## Gd2TiSnO7 in Fd-3m, cubic, chemically disordered alloy
r2SCAN results
mean Ti–O NN distance: 1.97 Å
mean Sn–O NN distance: 2.05 Å

## αII-VO5P, F at the O position (F_O), Wyckoff site 8g, x = 0.05, y = 0.73, z = 0.78
r²SCAN+rVV10 with HSE06 band edges results
remark: further charges may be stable
unpaired-spin count for q = +1: 0.00
unpaired-spin count for q = 0: 1

## ordered Cd0.5Zn0.5Se in P-4m2, tetragonal, Cd-on-Zn antisite defect (Cd_Zn), under the most favorable growth conditions for the defect
r²SCAN+rVV10 with HSE06 band edges results
formation energy in the 0 charge state with the Fermi level at the valence band maximum: 0.00 eV

## YCeC2Br2 in Cm, monoclinic
r²SCAN+rVV10 results
geometric thickness of one layer (without vdW radii): 6.77 Å
relaxation strain of the exfoliated layer: 0.0 %
layer-to-layer distance in the crystal: 9.91 Å
minimum interlayer atom–atom distance: 3.86 Å

## Cu3SrBa in P3m1, trigonal
r²SCAN+rVV10 results
energy of exfoliation: 49.2 meV/Å^2
exfoliation energy per atom: 152 meV/atom
monolayer DOS at EF: 0.68 per eV per atom
vacuum level difference between the two sides of the monolayer: 0.20 eV
net magnetic moment of the monolayer: 0.66 μB per formula unit

## L21 AlZrCo2, neutral vacancy on the Zr sublattice (V_Zr), Zr-rich
r2SCAN results
energy of formation with atoms fixed at their unrelaxed positions: 4.85 eV
net magnetic moment change Δμ: 0.0 μB

## PrI2Cl in Cmcm
r²SCAN+rVV10 results
ΔEf: -2.01 eV/atom

## Chevrel-phase Mo6YSe8, (10-11) surface plane, outermost layer half a layer of Y, subsurface Se
r2SCAN results
average surface stress (fxx + fyy)/2 (positive in tension): -1.6 N/m

## MgO in Fm-3m, Co on Mg's site, in the growth that favours it most
r²SCAN with HSE06 band edges results
ΔHf (EF = E_VBM + Eg/2): 0.28 eV

## MgCaBaF6 in P-31c, trigonal, (10-12) surface plane, outermost layer F, subsurface 2 F, from the bulk band edges
r2SCAN results
EA: 1.18 eV

## HP2-SiS2, P at the S position (P_S), site multiplicity 4, Wyckoff letter e, coordinates 0.41 0.14 0.58
HSE06 results
(0/+) donor level above the valence band: 0.81 eV
donor ionization energy (0/+): 3.05 eV
acceptor ionization energy (-/0): 2.20 eV
(-/0) acceptor level below the conduction band: 1.66 eV

## CdP4 in P2_1/c, monoclinic, vacancy on the P sublattice (V_P), site multiplicity 4, Wyckoff letter e, coordinates 0.4 0.6 0.1
r²SCAN with HSE06 band edges results
remark: further charges may be stable
(-/+) transition level above the valence band: 0.10 eV
(-/+) transition level below the conduction band: 0.93 eV

## Zr3Cu4Si4 in Immm, neutral Zr vacancy, site 4j at 0.5 0 0.37, Zr-rich
r2SCAN results
formation energy: 2.75 eV

## HfO2, O migration by the vacancy mechanism, monoclinic, charge +2
HSE06 results
remark: not checked against measurements
Em (shortest jump, 2.53 Å): 0.80 eV

## Al2BiS4 in P4/nnc, tetragonal, F at the S position (F_S)
r²SCAN with HSE06 band edges results
zero-phonon line for hole capture in charge state 0: 2.33 eV
lattice relaxation energy for hole capture by the 0 charge state: 0.92 eV
⟨ħω⟩ (h⁺ capture, initial q = 0): 25 meV
lower limit on the Huang–Rhys factor for hole capture by a center of charge 0: 37.1
classical hole capture barrier from the configuration coordinate diagram (initial charge 0): 0.54 eV
peak photon energy emitted if hole capture by the 0 charge state is radiative: 1.41 eV

## chalcopyrite SnBeAs2 in I-42d, tetragonal, As self-interstitial (As_i)
r²SCAN with HSE06 band edges results
(+/2+) double donor level above the valence band: 0.02 eV
(+/2+) double donor level below the conduction band: 1.31 eV
(0/+) donor level above the valence band: 0.25 eV
donor ionization energy (0/+): 1.08 eV
acceptor ionization energy (-/0): 0.68 eV
(-/0) acceptor level below the conduction band: 0.66 eV

## Dy0.5Gd1.5O3 in Ia-3, cubic, chemically disordered alloy
r2SCAN results
mean Gd–O NN distance: 2.32 Å
mean Dy–O NN distance: 2.29 Å

## Ni in P6_3/mmc, hexagonal, (0001) surface plane, outermost layer Ni, subsurface Ni
r2SCAN results
mean E_surf: 2.08 J m⁻²
mean direction-averaged surface stress (tensile positive): 2.1 N/m
expt.: Ni (Fm-3m): mean surface energy 2.28 J/m² (solid-vapor surface)

## Mn3As in Cmcm, orthorhombic, (010) surface plane, outermost layer Mn, subsurface As
r2SCAN results
local magnetic moment of the topmost Mn atoms: 4.23 μB

## monoclinic ZrO2 in P2_1/c, monoclinic, complex of a vacancy on the O sublattice and La at the Zr position (V_O–La_Zr)
HSE06 results
Eb (EF at midgap, > 0 is attractive): 1.05 eV
Eb (EF at the CBM, > 0 is attractive): 0.13 eV
Eb (neutral pair from neutral constituents, > 0 is attractive): 4.06 eV

## WYN3 in C2/c, monoclinic, (001) surface plane, outermost layer N, subsurface 2 N, from the bulk band edges
r2SCAN results
ionization potential (IP): 6.15 eV

## Ba4Si2Te5Se3 in P1, triclinic, (001) surface plane, outermost layer Ba, subsurface Te, from the bulk band edges
r²SCAN+rVV10 results
ionization potential (IP): 3.97 eV

## ZnCaBaP2 in Cmc2_1, orthorhombic, Li at the Zn position (Li_Zn), under the most favorable growth conditions for the defect
r²SCAN+rVV10 with HSE06 band edges results
ΔHf (EF = E_VBM + Eg/2): 0.14 eV

## C14H28CoN2O12 in P-1, triclinic, (101) surface plane, outermost layer H2N (out of H5NO2), subsurface 2 C (out of C2O), 2 C (out of C2H), 2 H (out of 3 H) and C and, on the other side, outermost layer H (out of 3 H), subsurface H (out of C2H), O (out of C2O), H3O2 (out of H5NO2) and HO
r²SCAN+U+rVV10 results
mean E_surf: 0.29 J m⁻²
mean direction-averaged surface stress (tensile positive): 0.2 N/m

## Al0.733V0.267Sb in F-43m, random alloy
r²SCAN+rVV10 results
mean Al–Sb NN distance: 2.67 Å
mean V–Sb NN distance: 2.68 Å

## SrIn2Se4 in Fddd, (011) surface, ending in 4 Se over In, In and 2 Sr, from the bulk band edges
HSE06 results
EA: 3.99 eV

## MgGa2GeN4 in I-42m, N vacancy
r²SCAN with HSE06 band edges results
unpaired-spin count for q = +3: 0.00
unpaired-spin count for q = +2: 1
unpaired-spin count for q = +1: 0.00
unpaired-spin count for q = 0: 1
unpaired-spin count for q = -1: 0.00

## CsV3O6(SeO3)2 in P63, (10-10) surface, ending in O over half a plane of O, half a plane of O and CsVSe, from the bulk band edges
HSE06 results
ionization potential (IP): 8.75 eV

## Tl3BiCl6 in P42/m, (110) surface, ending in half a plane of Tl over Cl, from the bulk band edges
HSE06 results
ionization potential (IP): 6.43 eV

## MgSrP3O2N5 in P2_1/c, monoclinic, N-on-O antisite defect (N_O), site multiplicity 4, Wyckoff letter e, coordinates 0.21 0.09 0.13
r²SCAN with HSE06 band edges results
emission linewidth at 300 K for electron capture by the 0 charge state: 0.73 eV

## Al2Tb3 in P4_2/mnm, tetragonal, (001) surface plane, outermost layer Al, subsurface Tb and, on the other side, outermost layer 2 Tb, subsurface Al
r2SCAN results
mean E_surf: 1.18 J m⁻²
mean direction-averaged surface stress (tensile positive): 1.0 N/m

## β-TaLi3O4, C at the O position (C_O), Wyckoff site 8f, x = 0.17, y = 0.38, z = 0.86
HSE06 results
(2-/-) double acceptor level above the valence band: 3.33 eV
(2-/-) double acceptor level below the conduction band: 2.89 eV